Relaxed structures from a DFT study of atomic I adsorbed on Ni/Si-terminated NiSi(111) precovered with 13.0 O per nm²

They can include metastable forms and reference structures, such as a clean host or a free molecule. Learned potentials proposed many of the starting structures, and made any amorphous part.

A slab (INi42O15Si48), relaxed in rev-vdW-DF2 with the first 51 atoms held:
106
Lattice="12.2077 0 0 -3.6401 9.4845 0 0 0 25" pbc="T T F"
Si 10.925 0.632 6
Si 5.643 3.794 6
Si 0.36 6.955 6
Ni 10.224 2.833 6.214
Ni 4.942 5.995 6.214
Ni -0.341 9.156 6.214
Si 5.426 0.475 6.349
Si 0.144 3.637 6.349
Si 7.069 6.798 6.349
Si 1.746 1.488 6.425
Si 8.671 4.65 6.425
Si 3.389 7.811 6.425
Ni 3.874 2.291 6.56
Ni -1.409 5.453 6.56
Ni 5.516 8.614 6.56
Si 8.455 1.331 6.774
Si 3.172 4.492 6.774
Si -2.11 7.654 6.774
Ni 6.365 2.25 7.511
Ni 1.083 5.412 7.511
Ni 8.008 8.573 7.511
Ni -0.119 1.743 7.78
Ni 6.806 4.905 7.78
Ni 1.523 8.066 7.78
Si 9.998 2.662 8.517
Si 4.716 5.824 8.517
Si -0.567 8.985 8.517
Ni 2.372 1.702 8.731
Ni 9.297 4.863 8.731
Ni 4.015 8.025 8.731
Si 6.102 0.357 8.942
Si 4.499 2.505 8.866
Si 0.82 3.518 8.942
Si -0.783 5.667 8.866
Si 7.745 6.68 8.942
Si 6.142 8.828 8.866
Ni 8.229 1.16 9.077
Ni 2.947 4.321 9.077
Ni -2.336 7.483 9.077
Si 0.603 0.2 9.291
Si 7.528 3.361 9.291
Si 2.246 6.522 9.291
Ni 10.721 1.119 10.028
Ni 5.438 4.28 10.028
Ni 0.156 7.441 10.028
Ni 4.236 0.612 10.296
Ni -1.046 3.773 10.296
Ni 5.879 6.934 10.296
Si 2.147 1.531 11.033
Si 9.072 4.692 11.033
Si 3.789 7.854 11.033
Ni 8.351 6.811 11.115
Ni 1.411 3.704 11.259
Ni 6.698 0.565 11.37
Ni 0.462 0.037 11.493
Si 5.147 2.336 11.472
Ni 7.305 3.127 11.535
Si 3.516 4.568 11.479
Si -0.137 5.441 11.499
Si -1.802 7.668 11.504
Si 6.947 8.553 11.516
Si 8.868 1.392 11.551
Ni 2.015 6.322 11.568
Si 1.332 8.567 11.715
Si -0.257 2.268 11.84
Si 6.632 5.391 11.813
Ni -0.781 9.443 12.426
Ni 9.924 3.144 12.486
Ni 4.497 6.44 12.624
Ni 5.093 8.893 12.75
Ni 3.167 2.556 12.794
Ni -2.125 5.784 12.811
Ni 5.175 4.116 12.935
Ni 0.017 7.118 12.939
Ni 10.774 0.768 13.01
Ni 8.452 7.973 13.263
Ni 5.675 1.866 13.66
Si 6.967 0.109 13.824
Si 8.047 5.436 13.804
Si 2.475 6.808 13.753
Ni 1.01 9.095 13.842
Si 1.565 3.152 14.357
O 0.491 4.352 14.594
O 7.264 6.695 14.602
Si 0.095 0.453 14.723
Si 9.336 3.147 14.706
Si -0.937 5.212 14.71
Si 5.58 6.905 14.691
O 2.639 8.251 14.659
O 7.955 4.092 14.769
Si 4.002 4.669 14.779
Si -0.938 8.189 14.828
Si 3.758 1.589 14.873
O 2.639 5.622 14.867
O -2.561 8.58 14.9
Si 9.699 0.261 15.04
O 0.988 1.781 15.077
O 8.982 1.707 15.471
O 3.05 3.264 15.479
O 3.329 0.116 15.631
O 10.403 4.08 15.579
O 5.081 5.593 15.646
O -0.777 6.685 15.573
O 5.415 8.309 15.594
O 11.148 0.31 15.876
I 5.878 2.073 16.32

A slab (INi42O15Si48), relaxed in rev-vdW-DF2 with the first 51 atoms held:
106
Lattice="12.2077 0 0 -3.6401 9.4845 0 0 0 25" pbc="T T F"
Si 10.925 0.632 6
Si 5.643 3.794 6
Si 0.36 6.955 6
Ni 10.224 2.833 6.214
Ni 4.942 5.995 6.214
Ni -0.341 9.156 6.214
Si 5.426 0.475 6.349
Si 0.144 3.637 6.349
Si 7.069 6.798 6.349
Si 1.746 1.488 6.425
Si 8.671 4.65 6.425
Si 3.389 7.811 6.425
Ni 3.874 2.291 6.56
Ni -1.409 5.453 6.56
Ni 5.516 8.614 6.56
Si 8.455 1.331 6.774
Si 3.172 4.492 6.774
Si -2.11 7.654 6.774
Ni 6.365 2.25 7.511
Ni 1.083 5.412 7.511
Ni 8.008 8.573 7.511
Ni -0.119 1.743 7.78
Ni 6.806 4.905 7.78
Ni 1.523 8.066 7.78
Si 9.998 2.662 8.517
Si 4.716 5.824 8.517
Si -0.567 8.985 8.517
Ni 2.372 1.702 8.731
Ni 9.297 4.863 8.731
Ni 4.015 8.025 8.731
Si 6.102 0.357 8.942
Si 4.499 2.505 8.866
Si 0.82 3.518 8.942
Si -0.783 5.667 8.866
Si 7.745 6.68 8.942
Si 6.142 8.828 8.866
Ni 8.229 1.16 9.077
Ni 2.947 4.321 9.077
Ni -2.336 7.483 9.077
Si 0.603 0.2 9.291
Si 7.528 3.361 9.291
Si 2.246 6.522 9.291
Ni 10.721 1.119 10.028
Ni 5.438 4.28 10.028
Ni 0.156 7.441 10.028
Ni 4.236 0.612 10.296
Ni -1.046 3.773 10.296
Ni 5.879 6.934 10.296
Si 2.147 1.531 11.033
Si 9.072 4.692 11.033
Si 3.789 7.854 11.033
Ni 1.393 3.774 11.247
Ni 8.382 6.842 11.302
Ni 6.698 0.602 11.373
Si 8.815 1.433 11.445
Si 5.051 2.386 11.383
Si 3.534 4.585 11.398
Si -0.187 5.527 11.386
Si 6.928 8.599 11.387
Ni 2.016 6.319 11.523
Ni -3.174 9.435 11.5
Si -1.687 7.71 11.606
Si -0.209 2.201 11.671
Ni 7.28 3.207 11.659
Si 6.559 5.529 11.919
Si 1.443 8.565 11.917
Ni 3.078 0.022 12.448
Ni 9.921 3.197 12.549
Ni 4.469 6.364 12.549
Ni 10.56 0.832 12.763
Ni 3.126 2.639 12.753
Ni 5.029 8.782 12.751
Ni -2.059 5.787 12.871
Ni 5.177 4.117 12.959
Ni 0.146 6.988 13.008
Si 1.411 4.8 13.423
Ni 5.511 1.846 13.534
Ni -0.091 2.375 13.8
Si 8.173 6.102 13.84
Si 7.219 0.556 13.937
Si 7.276 3.299 13.955
Ni 1.178 9.085 14.168
O 1.639 1.859 14.341
Si 3.537 4.74 14.492
Si 2.499 0.516 14.625
O 0.244 4.282 14.556
O 7.746 7.505 14.58
O 8.177 1.934 14.745
Si 9.967 1.947 14.737
Si -1.423 4.618 14.745
O 7.685 4.721 14.72
Si 4.116 7.502 14.677
Si 6.512 8.616 14.662
Si -1.142 7.224 14.93
O 0.486 7.466 14.95
O 3.072 8.824 15.014
O -1.911 8.643 15.227
O 3.415 6.173 15.332
O 10.388 0.548 15.542
Si 4.654 2.212 15.596
O 10.22 3.318 15.636
O 5.431 7.8 15.614
O 3.81 3.633 15.696
O 3.605 0.932 15.818
O -1.523 5.907 15.833
I 6.138 2.208 17.548

A slab (Ni42O15Si48), relaxed in rev-vdW-DF2 with the first 51 atoms held:
105
Lattice="12.2077 0 0 -3.6401 9.4845 0 0 0 25" pbc="T T F"
Si 10.925 0.632 6
Si 5.643 3.794 6
Si 0.36 6.955 6
Ni 10.224 2.833 6.214
Ni 4.942 5.995 6.214
Ni -0.341 9.156 6.214
Si 5.426 0.475 6.349
Si 0.144 3.637 6.349
Si 7.069 6.798 6.349
Si 1.746 1.488 6.425
Si 8.671 4.65 6.425
Si 3.389 7.811 6.425
Ni 3.874 2.291 6.56
Ni -1.409 5.453 6.56
Ni 5.516 8.614 6.56
Si 8.455 1.331 6.774
Si 3.172 4.492 6.774
Si -2.11 7.654 6.774
Ni 6.365 2.25 7.511
Ni 1.083 5.412 7.511
Ni 8.008 8.573 7.511
Ni -0.119 1.743 7.78
Ni 6.806 4.905 7.78
Ni 1.523 8.066 7.78
Si 9.998 2.662 8.517
Si 4.716 5.824 8.517
Si -0.567 8.985 8.517
Ni 2.372 1.702 8.731
Ni 9.297 4.863 8.731
Ni 4.015 8.025 8.731
Si 6.102 0.357 8.942
Si 4.499 2.505 8.866
Si 0.82 3.518 8.942
Si -0.783 5.667 8.866
Si 7.745 6.68 8.942
Si 6.142 8.828 8.866
Ni 8.229 1.16 9.077
Ni 2.947 4.321 9.077
Ni -2.336 7.483 9.077
Si 0.603 0.2 9.291
Si 7.528 3.361 9.291
Si 2.246 6.522 9.291
Ni 10.721 1.119 10.028
Ni 5.438 4.28 10.028
Ni 0.156 7.441 10.028
Ni 4.236 0.612 10.296
Ni -1.046 3.773 10.296
Ni 5.879 6.934 10.296
Si 2.147 1.531 11.033
Si 9.072 4.692 11.033
Si 3.789 7.854 11.033
Ni 8.356 6.828 11.109
Ni 6.718 0.549 11.241
Ni 1.392 3.71 11.349
Si 5.148 2.331 11.411
Ni 0.445 0.057 11.505
Ni 7.309 3.102 11.512
Si 3.538 4.584 11.466
Si -0.147 5.483 11.476
Si -1.805 7.724 11.514
Si 6.926 8.553 11.516
Si 8.845 1.378 11.56
Ni 2.021 6.328 11.633
Si -0.312 2.271 11.828
Si 6.665 5.391 11.785
Si 1.356 8.596 11.788
Ni 2.892 0.022 12.466
Ni 9.877 3.151 12.506
Ni 4.576 6.419 12.589
Ni 3.195 2.637 12.826
Ni -2.181 5.812 12.796
Ni 5.054 8.893 12.757
Ni 5.267 4.063 12.886
Ni -0.058 7.178 12.907
Ni 10.708 0.769 12.988
Ni 8.413 8.01 13.266
Ni 5.715 1.732 13.502
Si 8.037 5.401 13.8
Si 2.673 6.496 13.828
Si 1.213 3.201 13.855
Si 3.275 9.381 13.926
Ni 1.037 9.06 13.953
O 0.392 4.485 14.463
O 7.314 6.713 14.566
Si 0.053 0.508 14.682
Si 9.257 3.116 14.734
Si -1.066 5.262 14.698
Si 5.62 6.864 14.682
O 2.631 7.948 14.706
Si 3.808 1.612 14.772
O 7.875 4.059 14.768
Si -0.959 8.252 14.846
O 0.87 1.92 14.869
Si 4.263 4.385 14.902
O 2.805 5.22 14.882
O -2.567 8.681 14.918
Si 9.654 0.249 15.036
O 8.89 1.674 15.476
O 3.343 0.191 15.633
O 10.339 4.078 15.569
O 5.243 5.522 15.622
O -0.865 6.725 15.563
O 5.446 8.264 15.593
O 11.116 0.378 15.846
O 4.04 2.955 15.775
